Computed values

According to HSE, a B dopant on a Hf site in m-hafnium oxide (spin-polarized, total moment 1 μB at charge state 0 and 0 μB at charge state -1) (remark: it has rearranged away from the named sites) has a mass-weighted displacement ΔQ between the charge states (0/-1) of 3.20 amu^½ Å and a largest displacement of an atom between the charge states (0/-1) of 0.19 Å. According to HISS, Pt at an interstitial site in α-quartz silica in P3₂21 (spin-polarized, total moment 0 μB at charge state +2 and 1 μB at charge state +1) has a mass-weighted displacement ΔQ between the charge states (+2/+1) of 6.62 amu^½ Å and a largest displacement of an atom between the charge states (+2/+1) of 0.49 Å. According to r²SCAN, an O dopant on a N site in β-silicon nitride (3-fold Si-coordinated N site, mean distance 1.73 Å, total magnetic moment 1 μB for q = 0 and 0 μB for q = -1) (remark: one charge is never the lowest (negative U)) has a mass-weighted displacement ΔQ between the charge states (0/-1) of 1.96 amu^½ Å and a largest displacement of an atom between the charge states (0/-1) of 0.34 Å. At the DD-r2SCAN level, Rh at an interstitial site in diamond cubic silicon (spin-polarized, total moment 2 μB at charge state +1 and 1 μB at charge state 0) shows a mass-weighted displacement ΔQ between the charge states (+1/0) of 1.55 amu^½ Å and a largest displacement of an atom between the charge states (+1/0) of 0.12 Å.